Q: What does DFT-LDA give for AlSi2TaO8 (I-4m2)?
A: The volume is 9.6 Å³ per atom.

Q: What does DFT (PBE) give for rhombohedral Al2NP (R3m)?
A: The volume is 15.4 Å³ per atom.

Task: estimate the PET-OMAD-S+D3(BJ) (machine-learned potential) result for InGaAlAs3 (Imm2).
Answer: volume 23.8 Å³ per atom

Q: What does DFT (PBEsol) give for tetragonal OsGa3 (P42/mnm)?
A: The volume is 17.7 Å³ per atom.